| Formula | Symmetry | Functional | Remark | Formation enthalpy [eV atom⁻¹] |
|---|---|---|---|---|
| Sc2YB3N6 | #5 | PET-OMat-S (machine-learned potential) | - | -1.09 |
| SnHfSe4 | #74 | AM05 | doubtful: it includes the strain energy of another functional's geometry | -0.78 |
| Mo2TiPtTe8 | #25 | rVV10 | - | -0.18 |
| KLiTa2O6 | Pmm2 | LAK | doubtful: it includes the strain energy of another functional's geometry | -3.01 |